Calculated properties

Q: What does LAK on r²SCAN geometries give for an In atom (bonded to 6 O at 2.15 to 2.27 Å) in amorphous In-Ga-Zn oxide (In:Ga:Zn = 4:1:1) (defect-free, quenched sample 3) (remark: such values missed their lab check, which had only other elements; a learned potential made the glass)?
A: The ¹¹⁵In nuclear quadrupole coupling constant (C_Q) is 159 MHz.

Task: estimate the LAK on r²SCAN geometries result for an In atom (bonded to 6 O; 3.44 Å from the defect) at interstitial H (charge -1; as a hydroxyl; nearest metals Zn at 2.3 Å, Zn at 2.3 Å, Zn at 2.6 Å, Zn at 2.7 Å and Zn at 2.9 Å) in amorphous indium zinc oxide with an atomic In:Zn ratio of 1:5 (remark: such values missed their lab check, which had only other elements; a learned potential made the glass; it may ionize in a larger cell; metals trap two of the electrons, and in HSE06 such forms are almost never as stable as charge +1).
Answer: ¹¹⁵In nuclear quadrupole coupling constant (C_Q) 214 MHz

Q: What does LAK on r²SCAN geometries give for an In atom (bonded to 6 O; 2.81 Å from the defect) at interstitial H (charge +1; as a hydroxyl; nearest metals Zn at 2.4 Å, Zn at 2.6 Å, In at 2.6 Å, In at 2.8 Å and In at 3.0 Å) in amorphous indium zinc oxide with an atomic In:Zn ratio of 1:1 (remark: such values missed their lab check, which had only other elements; a learned potential made the glass)?
A: The ¹¹⁵In nuclear quadrupole coupling constant (C_Q) is -150 MHz.

Q: What does r2SCAN give for an In atom (with a share of the trapped electrons; neighbours O at 2.19, 2.33, 2.37 and 2.40 Å; nearest metal Zn at 2.68 Å; 2.04 Å from the defect) at an O vacancy holding one H (charge -1; as H on metal; the missing O was bonded to 1 In, 1 Ga and 2 Zn; nearest metals Ga at 2.0 Å, In at 2.1 Å, Zn at 2.3 Å, Zn at 2.4 Å and In at 3.6 Å) in non-crystalline InGaZnO4 (remark: such values missed their lab check, which had only other elements; a learned potential made the glass; it may ionize in a larger cell; metals trap two of the electrons, and in HSE06 such forms are almost never as stable as charge +1)?
A: The ¹¹⁵In nuclear quadrupole coupling constant (C_Q) is -314 MHz and the asymmetry parameter of the nuclear quadrupole interaction is 0.15.

Q: What does r2SCAN give for an In atom (bonded to 5 O; to 6 O without the defect; 2.50 Å from the defect) at an O vacancy holding two H (charge +2; as one H on metal and a hydroxyl; the missing O was bonded to 2 In, 1 Ga and 1 Zn; nearest metals Zn at 2.0 Å, Ga at 2.1 Å, In at 2.5 Å, In at 2.9 Å and Ga at 3.2 Å) in a-InGaZnO (In:Ga:Zn = 1:2:1) (remark: such values missed their lab check, which had only other elements; a learned potential made the glass)?
A: The ¹¹⁵In nuclear quadrupole coupling constant (C_Q) is -423 MHz and the asymmetry parameter of the nuclear quadrupole interaction is 0.38.

Task: estimate the r²SCAN with semicore states result for an In atom (bonded to 5 O at 2.12 to 2.19 Å) in amorphous In-Ga-Zn oxide (In:Ga:Zn = 10:1:1) (defect-free, quenched sample 3) (remark: such values missed their lab check, which had only other elements; a learned potential made the glass).
Answer: ¹¹⁵In nuclear quadrupole coupling constant (C_Q) 186 MHz

Task: estimate the r2SCAN result for an In atom (bonded to 6 O; to 5 O without the defect; 2.67 Å from the defect) at interstitial H (charge -1; as a hydroxyl; nearest metals Zn at 2.4 Å, In at 2.6 Å, Zn at 2.6 Å, In at 2.7 Å and Zn at 2.9 Å) in a-InGaZnO (In:Ga:Zn = 5:1:3) (remark: such values missed their lab check, which had only other elements; a learned potential made the glass; it may ionize in a larger cell; metals trap two of the electrons, and in HSE06 such forms are almost never as stable as charge +1; includes a lasting rearrangement of the glass; the sign means little, as η is near 1).
Answer: ¹¹⁵In nuclear quadrupole coupling constant (C_Q) -213 MHz and asymmetry parameter of the nuclear quadrupole interaction 0.98

Task: estimate the HSE06 on r²SCAN geometries result for an In atom (bonded to 6 O; 3.83 Å from the defect) at an O vacancy (charge +2; the missing O was bonded to 3 In; nearest metals In at 2.5 Å, In at 2.9 Å, In at 3.2 Å, In at 3.6 Å and In at 3.8 Å) in non-crystalline In2O3 (remark: such values missed their lab check, which had only other elements; a learned potential made the glass; includes a lasting rearrangement of the glass).
Answer: ¹¹⁵In nuclear quadrupole coupling constant (C_Q) -58 MHz

Task: estimate the HSE06 on r²SCAN geometries result for an In atom (bonded to 5 O; 3.20 Å from the defect) at interstitial H (charge -1; as H on metal; nearest metals Ga at 1.6 Å, Ga at 2.0 Å, Ga at 2.8 Å, In at 3.2 Å and In at 3.2 Å) in amorphous indium gallium oxide with an atomic In:Ga ratio of 1:1 (remark: such values missed their lab check, which had only other elements; a learned potential made the glass; usually not the lowest form at this charge).
Answer: ¹¹⁵In nuclear quadrupole coupling constant (C_Q) -268 MHz

Q: What does r²SCAN with semicore states give for an In atom (bonded to 6 O at 2.09 to 2.52 Å) in amorphous In-Ga-Zn oxide (In:Ga:Zn = 2:1:2) (defect-free, quenched sample 4) (remark: such values missed their lab check, which had only other elements; a learned potential made the glass)?
A: The ¹¹⁵In nuclear quadrupole coupling constant (C_Q) is 361 MHz.

Task: estimate the HSE06 on r²SCAN geometries result for an In atom (bonded to 5 O; 3.77 Å from the defect) at interstitial H (charge +1; as a hydroxyl; nearest metals Zn at 2.4 Å, In at 2.7 Å, In at 2.7 Å, Zn at 2.8 Å and In at 2.9 Å) in amorphous indium zinc oxide with an atomic In:Zn ratio of 2:1 (remark: such values missed their lab check, which had only other elements; a learned potential made the glass; includes a lasting rearrangement of the glass).
Answer: ¹¹⁵In nuclear quadrupole coupling constant (C_Q) 245 MHz

Task: estimate the LAK on r²SCAN geometries result for an In atom (bonded to 4 O; to 5 O without the defect; 2.17 Å from the defect) at an O vacancy holding one H (charge -1; as H on metal; the missing O was bonded to 4 In; nearest metals Ga at 1.6 Å, In at 2.2 Å, In at 2.3 Å, In at 2.6 Å and In at 3.7 Å) in amorphous indium gallium oxide with an atomic In:Ga ratio of 3:1 (remark: such values missed their lab check, which had only other elements; a learned potential made the glass; it may ionize in a larger cell; metals trap two of the electrons, and in HSE06 such forms are almost never as stable as charge +1).
Answer: ¹¹⁵In nuclear quadrupole coupling constant (C_Q) 329 MHz

Q: What does LAK on r²SCAN geometries give for an In atom (bonded to 6 O; 3.90 Å from the defect) at interstitial H (charge -1; as H on metal; nearest metals Zn at 1.6 Å, Zn at 2.0 Å, Ga at 2.5 Å, In at 3.2 Å and In at 3.2 Å) in a-InGaZnO (In:Ga:Zn = 4:2:3) (remark: such values missed their lab check, which had only other elements; a learned potential made the glass; usually not the lowest form at this charge)?
A: The ¹¹⁵In nuclear quadrupole coupling constant (C_Q) is -252 MHz.

Task: estimate the r2SCAN result for an In atom (bonded to 6 O at 2.09 to 2.46 Å) in amorphous indium gallium oxide with an atomic In:Ga ratio of 2:1 (pristine structure from quench run 1) (remark: such values missed their lab check, which had only other elements; a learned potential made the glass).
Answer: ¹¹⁵In nuclear quadrupole coupling constant (C_Q) 278 MHz and asymmetry parameter of the nuclear quadrupole interaction 0.27

Q: What does LAK on r²SCAN geometries give for an In atom (bonded to 6 O at 2.08 to 2.31 Å) in amorphous In-Zn oxide (In:Zn = 5:1) (defect-free, quenched sample 2) (remark: such values missed their lab check, which had only other elements; a learned potential made the glass)?
A: The ¹¹⁵In nuclear quadrupole coupling constant (C_Q) is -284 MHz.

Task: estimate the LAK on r²SCAN geometries result for an In atom (bonded to 6 O; 3.61 Å from the defect) at interstitial H (charge -1; as a hydroxyl; nearest metals Ga at 2.5 Å, Zn at 2.6 Å, Zn at 2.6 Å, In at 2.6 Å and Zn at 2.7 Å) in a-InGaZnO (In:Ga:Zn = 1:1:4) (remark: such values missed their lab check, which had only other elements; a learned potential made the glass; it may ionize in a larger cell; metals trap two of the electrons, and in HSE06 such forms are almost never as stable as charge +1).
Answer: ¹¹⁵In nuclear quadrupole coupling constant (C_Q) 246 MHz

Q: What does LAK on r²SCAN geometries give for an In atom (bonded to 5 O; 2.64 Å from the defect) at an O vacancy holding one H (charge +1; as H on metal; the missing O was bonded to 3 In; nearest metals In at 2.1 Å, In at 2.2 Å, In at 2.6 Å, Zn at 3.3 Å and Zn at 3.5 Å) in a-InGaZnO (In:Ga:Zn = 3:1:2) (remark: such values missed their lab check, which had only other elements; a learned potential made the glass)?
A: The ¹¹⁵In nuclear quadrupole coupling constant (C_Q) is -191 MHz.

Q: What does r2SCAN give for an In atom (bonded to 5 O; to 6 O without the defect; 3.62 Å from the defect) at an O vacancy holding one H (charge +1; as H on metal; the missing O was bonded to 4 In; nearest metals In at 2.1 Å, In at 2.2 Å, In at 2.3 Å, Ga at 3.3 Å and In at 3.6 Å) in amorphous indium gallium oxide with an atomic In:Ga ratio of 1:2 (remark: such values missed their lab check, which had only other elements; a learned potential made the glass)?
A: The ¹¹⁵In nuclear quadrupole coupling constant (C_Q) is -379 MHz and the asymmetry parameter of the nuclear quadrupole interaction is 0.56.

Task: estimate the r2SCAN result for an In atom (neighbours O at 2.13, 2.13, 2.20, 2.20 and 2.58 Å; H at 1.88 Å; nearest metal In at 3.16 Å; 1.88 Å from the defect) at an O vacancy holding two H (charge 0; as two H on metals; the missing O was bonded to 1 In and 2 Zn; nearest metals Zn at 2.2 Å, In at 2.2 Å, Zn at 2.4 Å, In at 2.9 Å and Zn at 3.2 Å) in a-InGaZnO (In:Ga:Zn = 2:1:3) (remark: such values missed their lab check, which had only other elements; a learned potential made the glass).
Answer: ¹¹⁵In nuclear quadrupole coupling constant (C_Q) 220 MHz and asymmetry parameter of the nuclear quadrupole interaction 0.55

Q: What does r2SCAN give for an In atom (bonded to 4 O and 2 H; to 5 O without the defect; 1.84 Å from the defect) at an O vacancy holding two H (charge 0; as two H on metals; the missing O was bonded to 1 In, 1 Ga and 2 Zn; nearest metals In at 1.9 Å, Ga at 2.0 Å, Zn at 2.1 Å, Zn at 2.2 Å and Zn at 3.6 Å) in a-InGaZnO (In:Ga:Zn = 2:1:1) (remark: such values missed their lab check, which had only other elements; a learned potential made the glass)?
A: The ¹¹⁵In nuclear quadrupole coupling constant (C_Q) is -217 MHz and the asymmetry parameter of the nuclear quadrupole interaction is 0.52.

Task: estimate the LAK on r²SCAN geometries result for an In atom (bonded to 5 O at 2.05 to 2.19 Å) in amorphous In-Ga-Zn oxide (In:Ga:Zn = 1:3:6) (defect-free, quenched sample 1) (remark: such values missed their lab check, which had only other elements; a learned potential made the glass).
Answer: ¹¹⁵In nuclear quadrupole coupling constant (C_Q) -194 MHz